PdZnSb₂ (P3̄m1, trigonal) / AM05 / density of states within about 0.2 eV of the Fermi energy: 0.382 states/eV per atom / ⟨v_F⟩: 6.802 10⁵ m/s